Computed values

We ran r2SCAN+rVV10 on rhombohedral RbTbS<sub>2</sub>(0001) on an orthorhombic Cs<sub>2</sub>S<sub>3</sub>(110) substrate and found that its ideal work of separation is 0.423 J m-2, its shortest distance across the interface is 3.09 Å and its interface dipole potential is -1.55 eV.